First-principles data

## the gas-phase ligand exchange WOCl4 + AlI3 → WOCl3I + AlClI2
ωB97M-V//ωB97X-D3(BJ) results
remark: not checked against measurements
ΔH_rxn at 298 K: 0.1 kJ/mol
Gibbs free energy of the products relative to the reactants at 100 °C and 1 bar: -8.7 kJ/mol
Gibbs free energy of the products relative to the reactants at 200 °C and 1 bar: -11.1 kJ/mol
Gibbs free energy of the products relative to the reactants at 300 °C and 1 bar: -13.6 kJ/mol
Gibbs free energy of the products relative to the reactants at 400 °C and 1 bar: -16.1 kJ/mol

## borophosphosilicate glass with three B and two P to 14 Si (modelled as Si28B6P4O75), one Ne atom, at one cell's bottleneck, in a ring of 7 Si, 1 B, 3 P and 11 O atoms, centred 2.42 Å from the nearest atom of the undisturbed glass, closest contact Ne to O 2.53 Å
rev-vdW-DF2 on r2SCAN+rVV10 geometries results
remark: not checked against measurements; the glass is a bond-switching model
energy barrier for permeation from the gas phase to the highest saddle point on the most favourable path through the glass: 0.25 eV
energy barrier for diffusion along the easiest path through the glass (highest point minus lowest-energy site): 0.33 eV

## underdense amorphous InGaZnO₄ of density 5.24 g/cm³, O atom (bonded to 2 In and 2 Zn; 2.56 Å from the defect) at interstitial H (charge -1; as H on metal; nearest metals Zn at 1.6 Å, Zn at 1.7 Å, Ga at 2.7 Å, Zn at 3.1 Å and In at 3.1 Å)
r2SCAN results
remark: not checked against measurements; a learned potential made the glass; usually not the lowest form at this charge; without the cell's charged background, about 0.2 eV higher per unit of positive charge; with the core hole its sign may differ
O 1s binding energy shift without final-state effects, relative to the O average in the defect-free film: -0.47 eV
initial-state ΔBE(O 1s) vs. the same atom without the defect: -0.17 eV

## reaction Ta(HN(CH3)2)(N(CH3)2)3(NH)* → Ta(N(CH3)2)3(NH)* + HN(CH3)2* on N-terminated ε-TaN(10-11)
RPBE//rev-vdW-DF2 results
reaction barrier measured from the adsorbed reactant: 0.22 eV

## monoclinic HfO2 [P21/c], W on Hf's site, net spin 0 μB at charge +2 and 1 μB at charge +1
HSE06 + one-dimensional multiphonon theory results
remark: from an extrapolated curve; other routes probably dominate; such values missed their lab check badly, and real capture can be far faster
electron-capture cross section of the +2 charge state at 300 K, direct multiphonon process: 4.6e-22 cm²
electron-capture cross section of the +2 charge state at 150 K, direct multiphonon process: 1.1e-22 cm²
electron-capture cross section of the +2 charge state at 450 K, direct multiphonon process: 4.1e-21 cm²
direct multiphonon electron capture coefficient at 300 K for the defect in charge state +2: 4.3e-15 cm³/s
Ea of the electron capture cross section around 300 K, defect initially in charge state +2: 0.11 eV

## amorphous In-Ga-Zn oxide (In:Ga:Zn = 1:3:2), O atom (bonded to 2 Ga and 1 Zn; 3.31 Å from the defect) at an O vacancy holding one H (charge -1; as H on metal; the missing O was bonded to 1 In, 1 Ga and 2 Zn; nearest metals Ga at 1.5 Å, Zn at 1.9 Å, Zn at 2.6 Å, In at 2.7 Å and Ga at 3.6 Å)
LAK on r2SCAN geometries results
remark: such values missed their lab check; a learned potential made the glass; it may ionize in a larger cell; metals trap two of the electrons, and in HSE06 such forms are almost never as stable as charge +1
¹⁷O NMR quadrupolar coupling parameter C_Q: 3.21 MHz

## AlMe3 adsorbed on bare C54-TiSi2(001), 0.64 intact molecules per nm²
RPA@PBEsol//r2SCAN+rVV10 results
remark: not checked against measurements; the thin slab distorts; counts from the monomer, though the vapour can be largely dimers; the surface is metastable, as it has a lower form; a bond of the surface opens
binding energy to the surface (negative if bound): -1.33 eV

## cyclo[C(CH₂CH₃)CH₂CH₂CHCHCH] surface species on ruthenium (10-15)
rev-vdW-DF2 results
remark: this method missed its lab check
ΔE_ads (negative for stable adsorption): -3.17 eV
formation energy relative to CH₄(g) and H₂(g): 4.46 eV